Calculated properties

When the (101) surface of As2BaCo2 [I4/mmm, #139] (t_film = 3.7 Å) is calculated with r2SCAN+rVV10 (remark: doubtful), the net magnetic moment is 0.6 μB/atom.

We ran PBE on the (111) surface of Ni [Fm-3m] (10.0 Å film) (remark: doubtful) and found that its net magnetic moment is 0.6 μB/atom.